Computed values

According to MACE-MPA-0 (machine-learned potential), Sc₂Ge₂O₇ (scandium pyrogermanate) (C2/c) has a formation energy of -2.7 eV per atom.
According to SCAN+rVV10, CI₃F₃Si (C2/m) (remark: doubtful: it includes the strain energy of another functional's geometry) has a formation energy of -1.2 eV per atom.
At the DFT (r2SCAN) level, ordered Hg₀.₅Zn₀.₅Se₀.₇₅Te₀.₂₅ (C2) shows a formation energy of -0.5 eV per atom.
According to PET-MAD-S 1.6 (machine-learned potential), AgIn₂Sb (Amm2) has a formation energy of 0.0 eV per atom.
According to DFT-PBEsol, Ba2SnTiO6 (P4/mmm) (started as Pmm2) has a formation energy of -2.8 eV per atom.
At the WC level, In2GaP2As (Imm2) shows a formation energy of -0.2 eV per atom.
At the r2SCAN+D3(BJ) level, C₆H₆ClNO (P2₁) shows a formation energy of -0.2 eV per atom.
According to DFT-PBEsol, Mn₂C (I4/mcm) has a formation energy of 0.1 eV per atom.
At the HSE06+D3(BJ) level, ordered Hf₀.₇₅Zr₀.₂₅SSe (P3̄m1) (remark: doubtful: it includes the strain energy of another functional's geometry) shows a formation energy of -1.7 eV per atom.
According to PBEsol+D3, SnCdTlKTe₄ (I222) has a formation energy of -0.5 eV per atom.
At the BLYP level, Ir₂NbYSb₂ (Pmn2₁) (remark: doubtful: it includes the strain energy of another functional's geometry) shows a formation energy of -0.7 eV per atom.
According to DFT (r2SCAN), SrNb₂O₆ (strontium metaniobate) (P3̄1m) has a formation energy of -3.2 eV per atom.
At the PET-OMat-S (machine-learned potential) level, Ni6ZnCd (P-6m2) shows a formation energy of 0.0 eV per atom.
According to vdW-DF-cx, Ba2AgAu4Sb3 (P-4m2) (remark: doubtful: it includes the strain energy of another functional's geometry) has a formation energy of -0.6 eV per atom.
At the DFT-PBEsol level, RuW₅Mo₆ (Immm) shows a formation energy of 0.1 eV per atom.
According to DFT (r2SCAN), Cu₂NdGeP (I4mm) has a formation energy of -0.6 eV per atom.
According to SevenNet-0 (machine-learned potential), Sr₃Ge₂O₇ (I4/mmm) has a formation energy of -2.4 eV per atom.
At the DFT (r2SCAN) level, CuMo (Pnma) shows a formation energy of 0.3 eV per atom.
At the SevenNet-l3i5 (machine-learned potential) level, Cs2CaSnO4 (P1) shows a formation energy of -1.8 eV per atom.
According to rMS-RPBEl, MgCd3Te4 (Pm-3m) has a formation energy of -0.4 eV per atom.
According to DFT (LDA), cubic lead zirconate has a formation energy of -2.9 eV per atom.
At the BEEF-vdW level, ZnPdU (P6̄2m) (remark: not the ground state; doubtful: it includes the strain energy of another functional's geometry) shows a formation energy of -0.2 eV per atom.
At the MACE-MPA-0 (machine-learned potential) level, ordered PbS₀.₅Te₀.₅ (P4/mmm) shows a formation energy of -0.4 eV per atom.
According to r2SCAN-L, Cs2MgSnSe4 (I-42m) has a formation energy of -1.1 eV per atom.
According to LAK, Ga4SiC4 (P63mc) (remark: doubtful: it includes the strain energy of another functional's geometry) has a formation energy of 0.3 eV per atom.
At the DFT (r2SCAN) level, InPtTi₆ (Pm3̄) shows a formation energy of -0.4 eV per atom.
At the hybrid DFT (HSE06) level, La₂AsTe (Cmme) shows a formation energy of -1.9 eV per atom.
According to DFT-PBEsol, ordered Mg₁.₅Cd₀.₅Hf₂Co₃ (Pm) has a formation energy of -0.1 eV per atom.
According to hybrid DFT (HSE06), Pt4Co2PdNi (Amm2) (remark: doubtful: it includes the strain energy of another functional's geometry) has a formation energy of -0.3 eV per atom.
According to DFT (LDA), SnPb₂S₃ (Pmmn) has a formation energy of -0.6 eV per atom.
According to TM, SnHg₃Pb₂S₆ (P3m1) has a formation energy of -0.3 eV per atom.
According to WC, Ga₇P₂As₃Sb₂ (Cm) has a formation energy of -0.2 eV per atom.